{"formula": "rubidium gold fluoride (RbAuF6)", "sg": "R-3m, rhombohedral", "xc": "CAM-B3LYP", "elastic constant C33 [GPa]": 30.74, "elastic constant C44 [GPa]": 4.27, "Poisson's ratio (Hill average)": 0.312, "longitudinal speed of sound in a polycrystal [km/s]": 2.282, "transverse speed of sound in a polycrystal [km/s]": 1.194, "elastic Debye temperature [K]": 154.9}
{"formula": "tantalum titanium nitride (TaTiN)", "sg": "P-3m1, trigonal", "xc": "DFT-PBEsol", "elastic constant C33 [GPa]": 459.4, "elastic constant C44 [GPa]": 120.4, "Drude plasma energy (mean over directions) [eV]": 3.305, "Drude plasma energy (in the basal plane) [eV]": 3.099, "Drude plasma energy (along c) [eV]": 3.683, "resistivity times mean free path, ρλ (mean over directions) [10⁻¹⁶ Ω m²]": 20.27}